At the r2SCAN + T-matrix level, nitrogen in an interstitial position in zinc-blende SiC (neutral, 1 unpaired electron) (remark: not checked against measurements; leaves out scattering by the defect's spin or reorientation) shows a resonant phonon-scattering frequency of 4.9 THz.
According to HSE06, Be-Sn co-doped wurtzite GaN with 25% Be and 25% Sn on the cation sites (stress-free, one quasi-random Ga24Be12Sn12N48 cell) (remark: not checked against measurements) has an electromechanical coupling kt² of 3.0 %.
At the ωB97M-V/SMD//B3LYP-D4 with no outer waters level, [Ga(C3H4N2)(OH)(H2O)4]²⁺(aq) (octahedral, singlet, ligand bound by 1 ring N, protonated at ring N; ligand, in any protonation state: imidazole) shows an intrinsic atomic orbital charge on Ga of 1.32 e, an intrinsic atomic orbital charge on the imidazole ligand of 0.36 e, a mean intrinsic atomic orbital charge per water ligand of 0.22 e, an intrinsic atomic orbital charge on the hydroxide ligand of -0.55 e and an intrinsic atomic orbital charge on the most positive H of 0.446 e.
At the r²SCAN level, an O atom (bonded to 3 Ga; 3.60 Å from the defect) at interstitial H (charge -1; as a hydroxyl; nearest metals Ga at 2.4 Å, In at 2.6 Å, Ga at 2.6 Å, In at 3.0 Å and Zn at 3.1 Å) in amorphous In-Ga-Zn oxide (In:Ga:Zn = 2:3:1) (remark: such values missed their lab check; a learned potential made the glass; metals trap two of the electrons, and in HSE06 such forms are almost never as stable as charge +1) shows a quadrupole coupling C_Q of ¹⁷O of 5.83 MHz and a field-gradient asymmetry η of 0.22.
At the r2SCAN+rVV10 level, a rearranged configuration of a-Al2O3 with surface OH after HF adsorption at 7.2 molecules/nm² (1.11 nm² cell) (remark: a rebuilt layer, which a real surface needn't reach; from a provisional projection; one patch of a glass that a learned potential made) shows a mean H-O ICOHP (added H bonded to 1 O) of -9.35 eV and a mean H-O bond order ICOBI (added H bonded to 1 O) of 0.74.
According to a collision-limit estimate on ωB97M-V//PBE0-D3(BJ), the gas-phase reaction PMe2(OEt) → PMe2 + OEt (remark: not checked against measurements) has a log10 of an upper bound on the high-pressure rate constant in s⁻¹ (200 °C) of -19.1, a log10 of an upper bound on the high-pressure rate constant in s⁻¹ (300 °C) of -12.3 and a log10 of an upper bound on the high-pressure rate constant in s⁻¹ (400 °C) of -7.5.
According to ωB97M-V//r2SCAN+rVV10, the reaction SiMe3(NMe2) → SiMe3* + NMe2* (dissociative adsorption) on adsorbate-free anatase TiO2(101) (1.16 nm² cell) (remark: r2SCAN+rVV10 missed its lab check on barriers) has an activation barrier (from the adsorbed state) of 0.84 eV, a transition-state energy (relative to the separated reactants) of -0.48 eV, a reverse barrier of 0.87 eV and an overall barrier (largest rise from any state to a later one) of 0.84 eV.
At the rev-vdW-DF2 level, the elementary step SiH2F2* + * → SiHF2* + H* on Mo3Si(110) with Si termination (remark: this method missed its lab check; no saddle was found on the path; the top lies below the separated reactants or products) shows an energy of the proposed path's top above the adsorbed reactant of 0.22 eV and an energy of the proposed path's top relative to the gas-phase reactant of -1.24 eV.
According to transition-state theory on PBE0-D3(BJ) on r2SCAN+rVV10 geometries, one Kr atom in hydrogenated amorphous silicon nitride (SiN:H) with 20% H (modelled as Si44N62H26) (remark: not checked against measurements; the glass is a bond-switching model; uncertain by an order of magnitude or more; a real film may be far more permeable) has a log10 of the permeability in mol/(m s Pa) (dilute gas, 25 °C, median over 5 cells) of -81.7, a log10 of the permeability in mol/(m s Pa) (dilute gas, 200 °C, median over 5 cells) of -56.9 and a log10 of the permeability in mol/(m s Pa) (dilute gas, 400 °C, median over 5 cells) of -44.4.
At the HSE06-D3(BJ)//r2SCAN+rVV10 level, the reaction Y(NH3)* + 3 F* → Y vacancy + YF3(NH3)(g) at a top Y atom (originally bonded to 8 F) on YF3(010) (1.66 nm² cell) (remark: not checked against measurements) shows a desorption energy of the etch product of 5.73 eV.
According to r2SCAN + transition-state theory with r2SCAN vibrations, ZrAl (Cmcm, orthorhombic) (0.2 at.% excess Al) (remark: this method missed its lab check on diffusion in compounds; a lower path may exist) has a Arrhenius activation energy at 300 °C of the net-transport (not tracer) diffusivity of Zr (along c) of 3.74 eV, a log10 of the net-transport (not tracer) diffusivity of Zr in cm²/s at 100 °C (along c) of -53.7, a log10 of the net-transport (not tracer) diffusivity of Zr in cm²/s at 300 °C (along c) of -36.4, a log10 of the net-transport (not tracer) diffusivity of Zr in cm²/s at 400 °C (along c) of -31.4, a prefactor of the net-transport (not tracer) diffusivity of Zr (along c) of 0.0003 cm²/s and an activation volume of the net-transport (not tracer) diffusivity of Zr (along c) of 0.94 atomic volumes.
At the rev-vdW-DF2 level, a 4-layer stack of InSe in AbbA BccB AbbA BccB stacking (sites lettered from the bottom, anions in capitals, doped by two symmetric gates, carriers at 300 K, atoms held fixed, steps are vacuum above minus below, each extrapolated to the plane midway between the outermost atoms) (remark: the same calculation in r2SCAN+rVV10 missed its lab check) shows an electrostatic potential step with 3×10¹³ holes per cm² of -6.9 mV, an electrostatic potential step with 1×10¹³ holes per cm² of -7.6 mV, an electrostatic potential step with 0.3×10¹³ holes per cm² of -8.2 mV, an electrostatic potential step with no carriers of -8.5 mV, an electrostatic potential step with 0.3×10¹³ electrons per cm² of -8.3 mV and an electrostatic potential step with 1×10¹³ electrons per cm² of -8.0 mV.